Computed values

compound; space group; system; functional; remark; tensile σ_ideal (first true-stress peak) [GPa]; nominal tensile strain at the stress maximum [%]; change in ideal tensile strength relative to the pure host [%]
GaAs; F-43m; ordered alloy with Sb on 1 of 4 As sites, neutral Ga4As3Sb cell of symmetry P-43m, in tension along [111], other stresses relaxed; PBEsol; "not checked against measurements; earlier instabilities weren't tested"; 11.6; 16; -9.5